Computed values

vdW-DF2 predicts that TiMnFe4 (F-43m) (remark: doubtful) has a theoretical energy band gap of 0.00 eV.
PBEsol predicts that Zr₄Ru₂NiGa (R-3m) has a V/N of 17.1 Å^3/atom.
PBEsol gives an ultrathin sheet of BiOI (in-plane ε_xx = ε_yy = +2.25%) a harmonic mean of the directional hole effective masses of 0.531 mₑ, a total energy per atom referenced to zero strain of 9.278 meV per atom and an average in-plane stress σ_2D (+ tensile, − compressive) of 2.467 N/m.
HSEsol gives Pt₆CuSb (P4/mmm) (P4/mmm ordering, 67% unlike pairs) (remark: doubtful: it includes the strain energy of another functional's geometry) an energy difference ΔE with respect to the Fm-3m ordered configuration of 0.662 meV per atom.
PBEsol predicts that Sc₂Ti₂BiSb (Cmcm) has a V/N of 20.8 Å^3/atom.
PBEsol gives Sc₂CrCu₉ (P4/mmm) (using the Sc₂CrNi₉ cell parameters) a theoretical energy band gap of 0.00 eV.
PBEsol gives Li₃BiTe₄ (I4/mmm) a theoretical energy band gap of 0.00 eV.
SG4 gives Ti₂Ta₅ (I4/mmm) ((100) plane strained biaxially by -1.2%) a DOS near E_F (about ±0.2 eV) of 1.642 states/eV per atom, a total energy per atom referenced to zero strain of 3.656 meV per atom and a mean in-plane stress (negative in compression) of -2.600 GPa.